First-principles data

Within LAK on r2SCAN geometries, an In atom (bonded to 5 O at 2.08 to 2.57 Å) in amorphous In-Ga-Zn oxide (In:Ga:Zn = 2:1:2) (defect-free, quenched sample 6) (remark: such values missed their lab check, which had only other elements; a learned potential made the glass; the sign means little, as η is near 1) is found to have a quadrupole coupling C_Q of ¹¹⁵In of 247 MHz.

Within HSE06-D3(BJ)//r2SCAN+rVV10, the reaction Ti(NMe2)4 → Ti(NMe2)3* + NMe2* (dissociative adsorption) on unpassivated AlN(10-10) surface (0.93 nm² simulation cell) (remark: not checked against measurements) is found to have an adsorption energy before reaction (negative if bound) of -5.11 eV and a reaction energy (from the separated reactants to the product) of -5.32 eV.

Within LAK ΔSCF on r2SCAN geometries, a Ga atom (neighbours O at 1.81, 1.82, 1.85 and 1.87 Å; nearest metal Ga at 3.14 Å; 2.42 Å from the defect) at interstitial H (charge +1; as a hydroxyl; nearest metals Ga at 2.4 Å, Ga at 2.5 Å, In at 3.0 Å, Ga at 3.2 Å and Ga at 3.3 Å) in amorphous InGaO_x (In/Ga = 1/2) (remark: not checked against measurements; a learned potential made the glass; includes a lasting rearrangement of the glass; without the cell's charged background, about 0.2 eV higher per unit of positive charge) is found to have a core-level Ga 2p binding-energy shift (relative to its element's mean in the defect-free film) of 0.20 eV.

N2H4/Ir(211) precovered with hfac at a density of 1.6 nm⁻² (1.82 nm² cell, hfac: hexafluoroacetylacetonate) was studied in r2SCAN+rVV10//rev-vdW-DF2 (remark: the same calculation in rev-vdW-DF2 missed its lab check on clean surfaces), where its adsorption energy (negative if bound) equals -3.03 eV.

Within r2SCAN-D4//ωB97X-D3(BJ), the gas-phase ligand exchange RuOF4 + Al(CH3)2Cl → RuOClF3 + Al(CH3)2F (remark: not checked against measurements) is found to have a transition-state enthalpy at 298 K (relative to the separated reactants, singlet path, step 2 of 2) of -89.3 kJ/mol.

Within CCSD(T) with measured sublimation enthalpies and rev-vdW-DF2's formation energy of the solid, the reaction Ti(N(CH3)2)3Cp(g) + 2 SiH3Cl(g) → TiSi(s) + 3 CH3NCH2(g) + SiCl2(g) + 5/2 C2H4(g) + 2 H2(g) is found to have a reaction enthalpy at 298 K of 5.12 eV.

AlAs (F-43m) with Se on 6.25% of the As sites (1.4×10²¹ cm⁻³) (periodic array of neutral dopants, at the undoped r2SCAN lattice, no spin-orbit coupling) was studied in DFT-r2SCAN (remark: the same calculation in HSE06 missed its lab check), where its Fermi level above the valence band edge equals 2.332 eV, its optical effective mass of the electrons equals 0.437 m_e and its unscreened plasma energy equals 2.07 eV.

Within DFT-PBEsol, substitutional iridium (Ir_Nb) in body-centered cubic Nb (remark: this method missed its lab check) is found to have an isotropic principal value of the elastic dipole (positive if it expands the crystal) of -5.9 eV.

An O atom (bonded to 3 In at 2.14 to 2.28 Å) in amorphous In-Ga oxide (In:Ga = 3:1) (defect-free, quenched sample 6) was studied in LAK on r2SCAN geometries (remark: such values missed their lab check; a learned potential made the glass; the sign means little, as η is near 1), where its quadrupole coupling C_Q of ¹⁷O equals -3.06 MHz.

A Cl atom (bonded to Al; one of 2 alike) of intact adsorbed AlCl3 on Si0.5Ge0.5(100)-p(2×2) (clean, asymmetric-dimer model) (surface coverage 0.82 nm⁻²) was studied in HSE06 ΔSCF on r2SCAN+rVV10 geometries (remark: its lab check passed, but had no case like this; one random arrangement of the alloy), where its core-level Cl 2p3/2 binding energy (from the vacuum level of the adsorbate-free surface, calibrated to one measured line) equals 203.85 eV.

Li-Y co-doped h-BN-like ZnO (16.7% Li, 16.7% Y of cation sites), constrained to be planar (cell and ions relaxed to zero stress, single Zn32Li8Y8O48 SQS cell) was studied in DFT-PBEsol (remark: not checked against measurements), where its energy relative to the wurtzite phase equals 63.2 meV per formula unit.

the gas-phase dissociative electron attachment e⁻ + MoO2(NH2)(iPr-amd) → MoO(NH2)(iPr-amd) + O⁻ (iPr-amd: N,N'-diisopropylacetamidinato) was studied in PBE0-D3(BJ)//ωB97X-D3(BJ) (remark: not checked against measurements), where its thermochemical threshold energy at 0 K equals 4.29 eV.

Within DFT-r2SCAN, an O atom (bonded to 1 Ga and 2 Zn; 3.80 Å from the defect) at interstitial H (charge -1; as a hydroxyl; nearest metals Zn at 2.2 Å, Zn at 2.4 Å, Ga at 2.5 Å, Ga at 3.0 Å and Ga at 3.0 Å) in amorphous GaZnO_x (Ga/Zn = 1/1) (remark: not checked against measurements; a learned potential made the glass; metals trap two of the electrons; includes a lasting rearrangement of the glass; without the cell's charged background, about 0.2 eV higher per unit of positive charge; with the core hole its sign may differ) is found to have an initial-state O 1s binding-energy shift (relative to its element's mean in the defect-free film) of -0.03 eV and an initial-state O 1s binding-energy shift (relative to the same atom without the defect) of 0.34 eV.

Si–O bond cleavage in SiF3-OSi(OH)3 (a cluster model of SiO2) by HF in aqueous solution (no further explicit solvent waters, etchant at 1 M, associative pathway) was studied in PBE0-D3(BJ)/SMD//B3LYP-D4 (remark: this method missed its lab check; no saddle was found, so a constrained structure stands in for it), where its Gibbs energy of the second transition state relative to the separated reactants (Si-O breaks, 25 °C) equals 19.8 kJ/mol.

an O vacancy near the interface of Al2SiO5 on GaN(0001) (2.4 Å into the amorphous Al2SiO5 from interface 1, the Ga face, (0001), of GaN against Al2SiO5, total charge +1, reaction: among the atoms of Si-H-Si, a step that breaks O-Al, O-Si, O-Al and Si-H and forms O-H, Al-O and Si-Si) was studied in DFT-r2SCAN (remark: one path at one site in one model; a more direct path may be much lower; not checked against measurements), where its forward barrier equals 2.78 eV.

One impact of a neutral 25 eV Ar atom on non-crystalline Al2O3 with F, in reconstructed form (normal incidence (polar angle 0°), impact parameter 0.1 Å to the highest atom (F), 0.07 Å to F 1.3 Å above the top and 0.98 Å to Al at the top, slab temperature 0 K, depths below the host's topmost atom, negative above) was studied in r2SCAN molecular dynamics (remark: one trajectory, not a mean; a learned potential made the glass), where its kinetic energy of the slab (at 1.2 fs) equals 0.00 eV, its kinetic energy of the slab (at 7.1 fs) equals 0.00 eV, its kinetic energy of the slab (at 13 fs) equals 0.08 eV, its kinetic energy of the slab (at 20.5 fs) equals 5.36 eV, its kinetic energy of the slab (at 39.8 fs) equals 15.23 eV and its kinetic energy of the slab (at 67 fs) equals 11.31 eV.